Compound	Theory	d(Rh–Br) of the new bond in the first product [Å]	Mayer bond order of the new Rh-Br bond in the first product	q_Rh (Hirshfeld, product 1) [e]	r_B–Cl (new bond in product 2) [Å]	Second-product Mayer bond order for the newly created B–Cl bond	Hirshfeld charge at the B center of the second product [e]
ligand redistribution RhCl(CO)$_{2}$(g) + BBr$_{3}$(g) → RhBr(CO)$_{2}$(g) + BBr$_{2}$Cl(g)	ωB97X-D3(BJ)	2.37	0.84	0.24	1.73	1.36	0.11